crystal & space group & system & theory & remark & result \\
\hline
MnFe2Rh & I4/mmm & - & DFT-PBEsol & doubtful & heat of formation -0.05 eV per atom \\
AuAgIn$_3$Sn & Pmm2, no. 25 & under 3 GPa & HISS & - & calculated band gap 0.00 eV \\
InGa$_3$Al$_2$N$_6$ & Pmm2, no. 25 & - & DFT-HSE06 & - & calculated band gap 2.68 eV \\
Ag4InSn3Sb4 & Pm & - & DFT-PBEsol & - & cell length a 6.911 Å; b-axis length 5.736 Å; cell parameter along the c axis 7.000 Å; mass per unit volume 8.315 g/cm3; ⟨d$_{NN}$⟩ 2.935 Å; conventional-cell β 90.25 ° \\